DFT results

r2SCAN meta-GGA gives a carbon interstitial in 3C-carborundum (polytype 3C, +2 charge state, D_2d site symmetry) a bond length r(C–C) in the defect center of 1.264 Å and a net μ_spin of 0 Bohr magnetons.